Calculated properties

Al2O3 (amorphous), reaction Al-O + CH3OH → Al-OCH3 + H-O of one molecule with one Al-O bond, mean from a sample of 2 typical bonds by rev-vdW-DF2 on r2SCAN+rVV10 geometries (remark: barely checked against measurements; a learned potential made the glass; probably about 0.2 eV too low, to judge by coupled cluster on molecules; the search is unsure in glasses with a metal; many such bonds gave no path; the molecule may have easier ways to react; at some sites the attacked bond doesn't fully break; a higher saddle may lie on the way; at some sites it includes a lasting rearrangement of the glass) -> transition state energy ETS (referenced to the free gas and pristine glass) 4.69 eV
clean TiN(100) surface, reaction Ru(EtCp)2 → C14H17Ru* + H* (by C-H scission, on the surface's metal atoms; Ru(EtCp)2 = bis(ethylcyclopentadienyl)ruthenium) at a full inhibitor layer of 1,3-dimethylimidazol-2-ylidene (bound by IMe → C5H7N2* + ½ H2; 3.4 per nm²), 1.78 nm² of surface per supercell by rev-vdW-DF2//r2SCAN+rVV10 (remark: not checked against measurements) -> energy of the transition state with respect to the separated reactants 1.40 eV, TS energy on the inhibited surface relative to that on the uninhibited surface, each at its best site 0.91 eV
a-SiO2 with an OH site density of 4.1 sites/nm², reaction O-H* + Ru(tmm)(CO)3 → O-Ru(CO)3(tmm·H)* (Ru(tmm)(CO)3 = tricarbonyl(trimethylenemethane)ruthenium) at a full inhibitor layer of methanesulfonic acid (bound by MeSO3H + OH* → CH3SO3* + H2O; 3.4 per nm²), less one molecule per cell,, 1.45 nm² of surface per supercell by HSE06-D3(BJ)//r2SCAN+rVV10 (remark: not checked against measurements; from a constrained structure, not a true saddle; one patch of a glass that a learned potential made; the slab has a lower form) -> energy of the transition state with respect to the separated reactants 0.73 eV, Ea from the adsorbed state 1.61 eV, TS energy on the inhibited surface relative to that on the uninhibited surface, each at its best site 0.61 eV
bare Ru(0001), reaction RuCp2 → C10H9Ru* + H* (by C-H scission; RuCp2 = bis(cyclopentadienyl)ruthenium), 1.01 nm² cell by optB88-vdW//r2SCAN+rVV10 (remark: r2SCAN+rVV10 missed its lab check on barriers; a higher saddle may lie on the way) -> energy of the transition state with respect to the separated reactants -1.56 eV
bare (110) face of molybdenum, reaction InCp → C5H4In* + H* (by C-H scission; InCp = (cyclopentadienyl)indium), 1.12 nm² of surface per supercell by optB88-vdW//r2SCAN+rVV10 (remark: r2SCAN+rVV10 missed its lab check on barriers; a higher saddle may lie on the way) -> energy of the transition state with respect to the separated reactants -1.82 eV
a-HfO2 with an OH site density of 6.7 sites/nm², reaction O-[C3H9Si]* + Hf(MeCp)2Me(OMe) → O-Hf(MeCp)2(OMe)* + [C3H9Si]Me (Hf(MeCp)2Me(OMe) = methoxo(methyl)bis(methylcyclopentadienyl)hafnium) at a full inhibitor layer of (dimethylamino)trimethylsilane (bound by SiMe3(NMe2) + H* → SiC3H9* + C2H7N; 2.5 per nm²), 1.19 nm² of surface per supercell by HSE06-D3(BJ)//r2SCAN+rVV10 (remark: not checked against measurements; a higher saddle may lie on the way; a spectator ligand has slipped on or left its metal; an unconfirmed saddle; one patch of a glass that a learned potential made) -> energy of the transition state with respect to the separated reactants 2.78 eV, Ea from the adsorbed state 3.72 eV
amorphous Si3N4 film surface with NH2 and NH site densities of 4.3 and 4.3 nm⁻², respectively, reaction RuCpEt(CO)2 → Ru(C5H5)Et(CO)* + CO (RuCpEt(CO)2 = dicarbonyl(cyclopentadienyl)(ethyl)ruthenium) at a full inhibitor layer of acetylacetone (enol) (bound by Hacac + NH2* → C5H7O2* + NH3; 3.4 per nm²), 1.16 nm² of surface per supercell by r2SCAN+rVV10 (remark: not checked against measurements; a structure isn't fully relaxed; from a constrained structure, not a true saddle; its edge-sharing tetrahedra may be unusually reactive; one patch of a glass that a learned potential made; the slab has a lower form) -> energy of the transition state with respect to the separated reactants 6.90 eV, Ea from the adsorbed state 7.57 eV, TS energy on the inhibited surface relative to that on the uninhibited surface, each at its best site 5.50 eV
Si2N2O (amorphous), reaction Si-O + NH3 → Si-NH2 + H-O of one molecule with one Si-O bond, mean from a sample of 3 typical bonds by r2SCAN+rVV10 (remark: barely checked against measurements; a learned potential made the glass; probably about 0.2 eV too low, to judge by coupled cluster on molecules; at some sites the attacked bond doesn't fully break; at some sites a higher saddle may lie on the way) -> transition state energy ETS (referenced to the free gas and pristine glass) 2.90 eV